DFT results

Q: What does DFT-LDA give for a bilayer of α-In2Se3 (fourfold side up) on α-In2Se3 (fourfold side down) in AbBcA AcBbA stacking (ε_biaxial = -1%, registry given bottom first, anions in caps) (remark: not checked against measurements; a layer's own planes slip at some shifts, so it may keep its form only by symmetry)?
A: The energy relative to AbBcA BaCcB stacking is 95.25 meV per unit cell and the interlayer spacing between the facing atomic planes is 3.719 Å.